First-principles data

r²SCAN+rVV10 predicts that the Ru_2 cluster on α-cristobalite SiO2(101) (2.4 OSiMe3/nm², 2.4 OH/nm²) (energetically preferred flat adsorption geometry) (remark: may include a change of the surface itself; an atom lies within the surface; the flat form isn't level) has a shortest Ru-Ru distance within the cluster of 2.17 Å, a shortest distance to a surface H atom of 1.86 Å, a net Bader charge on the cluster of 0.15 e, a net Hirshfeld spin moment on the cluster of 3.9 μB and an adhesion energy against the free cluster frozen in this shape (positive if bound) of 1.26 eV.